The bound C–vacancy pair, with the vacancy on the Al site, in RhAl (Pm-3m, #221) (C coordination: 1 Al + 4 Rh) was studied in r²SCAN+rVV10 on rescaled r²SCAN geometries (remark: not checked against measurements), where its binding energy of interstitial carbon to the vacancy excluding ZPE (positive for attraction) equals 0.60 eV and its energy released when the vacancy captures an interstitial C atom (positive if exothermic, with r²SCAN zero-point correction) equals 0.63 eV.